LaBiSc2O6 [P3m1]
functional: GGA-PBE
density: 6.324 g/cm³
mean distance to the nearest neighbour: 2.203 Å
lattice constant a: 3.654 Å
lattice constant c: 12.12 Å
mean distance from the Bi site to its 7 nearest neighbours: 2.494 Å

BaSrZr2O6 [Amm2]
functional: GGA-PBEsol
density: 5.792 g/cm³
mean distance to the nearest neighbour: 2.213 Å
lattice constant a: 8.318 Å
lattice constant b: 5.884 Å
lattice constant c: 5.898 Å
mean distance from the Zr site to its 6 nearest neighbours: 2.083 Å

MgZn2O3 [Immm]
functional: GGA-PBEsol
density: 5.842 g/cm³
mean distance to the nearest neighbour: 2.116 Å
lattice constant a: 3.012 Å
lattice constant b: 4.253 Å
lattice constant c: 9.010 Å
mean distance from the Mg site to its 6 nearest neighbours: 2.112 Å

KScZr2O6 [Pmm2]
functional: GGA-PBE
density: 4.155 g/cm³
mean distance to the nearest neighbour: 2.097 Å
lattice constant a: 4.086 Å
lattice constant b: 8.335 Å
lattice constant c: 4.254 Å
mean distance from the Sc site to its 8 nearest neighbours: 2.566 Å